{"formula": "am-Ga2O3", "case": "Ga atom (bonded to 5 O; 3.71 Å from the defect) at an O vacancy (charge 0; the missing O was bonded to 3 Ga; nearest metals Ga at 1.5 Å, Ga at 1.6 Å, Ga at 2.5 Å, Ga at 3.3 Å and Ga at 3.3 Å)", "xc": "LAK on r2SCAN geometries", "remark": "such values missed their lab check; a learned potential made the glass", "⁷¹Ga quadrupole coupling constant (C_Q) [MHz]": -25.8}
{"formula": "amorphous 3:2:1 indium-gallium-zinc oxide", "case": "Ga atom (bonded to 5 O; to 6 O without the defect; 2.37 Å from the defect) at an O vacancy holding one H (charge +1; as H on metal; the missing O was bonded to 2 In and 2 Ga; nearest metals In at 2.0 Å, Ga at 2.3 Å, In at 2.3 Å, Ga at 2.4 Å and In at 2.9 Å)", "xc": "HSE06 on r2SCAN geometries", "remark": "such values missed their lab check; a learned potential made the glass", "⁷¹Ga quadrupole coupling constant (C_Q) [MHz]": -9.6}
{"formula": "amorphous In-Ga-Zn oxide (In:Ga:Zn = 1:3:2)", "case": "Ga atom (bonded to 4 O at 1.82 to 1.85 Å), defect-free, quenched sample 3", "xc": "HSE06 on r2SCAN geometries", "remark": "such values missed their lab check; a learned potential made the glass", "⁷¹Ga quadrupole coupling constant (C_Q) [MHz]": 11.3}
{"formula": "amorphous Ga-Zn-O with Ga:Zn = 2:1", "case": "Ga atom (bonded to 4 O at 1.81 to 1.87 Å), defect-free, quenched sample 2", "xc": "r2SCAN with semicore states", "remark": "such values missed their lab check; a learned potential made the glass", "⁷¹Ga quadrupole coupling constant (C_Q) [MHz]": 17.3}
{"formula": "a-InGaZnO4 (low density, 4.75 g/cc)", "case": "Ga atom (bonded to 4 O at 1.83 to 1.91 Å), defect-free, quenched sample 4", "xc": "LAK on r2SCAN geometries", "remark": "such values missed their lab check; a learned potential made the glass; the sign means little, as η is near 1", "⁷¹Ga quadrupole coupling constant (C_Q) [MHz]": -15.6}
{"formula": "amorphous Ga-Zn oxide (Ga:Zn = 1:2)", "case": "Ga atom (bonded to 4 O; 3.97 Å from the defect) at an O vacancy (charge +2; the missing O was bonded to 4 Zn; nearest metals Zn at 2.2 Å, Zn at 2.6 Å, Zn at 3.0 Å, Ga at 3.1 Å and Zn at 3.2 Å)", "xc": "DFT (r2SCAN)", "remark": "such values missed their lab check; a learned potential made the glass", "⁷¹Ga quadrupole coupling constant (C_Q) [MHz]": 10.3, "asymmetry η_Q of the quadrupole coupling tensor": 0.79}
{"formula": "amorphous Ga-Zn oxide (Ga:Zn = 1:1)", "case": "Ga atom (bonded to 4 O; 3.72 Å from the defect) at an O vacancy holding one H (charge +1; as H on metal; the missing O was bonded to 2 Ga and 1 Zn; nearest metals Zn at 1.9 Å, Ga at 2.1 Å, Ga at 2.2 Å, Ga at 3.2 Å and Zn at 3.2 Å)", "xc": "DFT (r2SCAN)", "remark": "such values missed their lab check; a learned potential made the glass", "⁷¹Ga quadrupole coupling constant (C_Q) [MHz]": 14.7, "asymmetry η_Q of the quadrupole coupling tensor": 0.75}
{"formula": "amorphous In-Ga-Zn oxide (In:Ga:Zn = 2:1:1)", "case": "Ga atom (bonded to 4 O; 2.95 Å from the defect) at interstitial H (charge -1; as a hydroxyl; nearest metals In at 2.7 Å, In at 2.8 Å, In at 2.9 Å, Ga at 2.9 Å and Ga at 2.9 Å)", "xc": "DFT (r2SCAN)", "remark": "such values missed their lab check; a learned potential made the glass; metals trap two of the electrons, and in HSE06 such forms are almost never as stable as charge +1; includes a lasting rearrangement of the glass", "⁷¹Ga quadrupole coupling constant (C_Q) [MHz]": 12.9, "asymmetry η_Q of the quadrupole coupling tensor": 0.74}
{"formula": "amorphous In-Ga-Zn oxide (In:Ga:Zn = 2:2:1)", "case": "Ga atom (bonded to 5 O at 1.85 to 2.11 Å), defect-free, quenched sample 4", "xc": "DFT (r2SCAN)", "remark": "such values missed their lab check; a learned potential made the glass", "⁷¹Ga quadrupole coupling constant (C_Q) [MHz]": -14.4, "asymmetry η_Q of the quadrupole coupling tensor": 0.70}
{"formula": "amorphous 3:1:2 indium-gallium-zinc oxide", "case": "Ga atom (bonded to 4 O; 3.50 Å from the defect) at an O vacancy holding one H (charge +1; as H on metal; the missing O was bonded to 2 In and 1 Ga; nearest metals Ga at 1.8 Å, In at 2.2 Å, In at 2.4 Å, Ga at 3.4 Å and Zn at 3.5 Å)", "xc": "DFT (r2SCAN)", "remark": "such values missed their lab check; a learned potential made the glass; the sign means little, as η is near 1", "⁷¹Ga quadrupole coupling constant (C_Q) [MHz]": -11.3, "asymmetry η_Q of the quadrupole coupling tensor": 0.92}
{"formula": "amorphous In-Ga-Zn oxide (In:Ga:Zn = 5:1:6)", "case": "Ga atom (with a share of the trapped electrons; neighbours O at 1.81 and 1.87 Å; nearest metal In at 2.80 Å; 2.3 Å from the defect) at an O vacancy holding one H (charge -1; as H on metal; the missing O was bonded to 1 In, 1 Ga and 2 Zn; nearest metals Zn at 2.0 Å, In at 2.1 Å, Zn at 2.3 Å, Ga at 2.4 Å and Zn at 2.9 Å)", "xc": "DFT (r2SCAN)", "remark": "such values missed their lab check; a learned potential made the glass; it may ionize in a larger cell; metals trap two of the electrons, and in HSE06 such forms are almost never as stable as charge +1", "⁷¹Ga quadrupole coupling constant (C_Q) [MHz]": 49.0, "asymmetry η_Q of the quadrupole coupling tensor": 0.33}
{"formula": "amorphous 4:2:3 indium-gallium-zinc oxide", "case": "Ga atom (bonded to 4 O at 1.80 to 1.92 Å), defect-free, quenched sample 1", "xc": "DFT (r2SCAN)", "remark": "such values missed their lab check; a learned potential made the glass", "⁷¹Ga quadrupole coupling constant (C_Q) [MHz]": 20.3, "asymmetry η_Q of the quadrupole coupling tensor": 0.76}
{"formula": "amorphous In-Ga-Zn oxide (In:Ga:Zn = 1:1:2)", "case": "Ga atom (bonded to 5 O; 3.82 Å from the defect) at interstitial H (charge -1; as H on metal; nearest metals Zn at 1.7 Å, Zn at 1.7 Å, Zn at 2.7 Å, In at 2.9 Å and Zn at 3.0 Å)", "xc": "HSE06 on r2SCAN geometries", "remark": "such values missed their lab check; a learned potential made the glass; usually not the lowest form at this charge", "⁷¹Ga quadrupole coupling constant (C_Q) [MHz]": 9.2}